Computed values

| Compound | Case | Functional | Remark | Surface excess stress per side of the slab, parallel to the 5.04 Å cell axis (negative if compressive) [N/m] | Surface excess stress per side of the slab, at right angles to the 5.04 Å cell axis (negative if compressive) [N/m] | Unsigned excess shear stress τ per film face along the cell's 5.04 Å side [N/m] |
|---|---|---|---|---|---|---|
| isolated slab with 8 metal-atom layers built from bulk ferroelectric Pca21 Hf₀.₅Zr₀.₅O₂ in the (101) orientation | both faces modified, each with 2 × (2 F replacing one O) per 37 Å² cell, Hf and Zr occupying alternate planes, polar along c | r2SCAN+rVV10 | not checked against measurements; includes the effect of the field from its faces' net charge; it may have no barrier to the lower form; only metastable | -1.78 | -1.54 | 0.28 |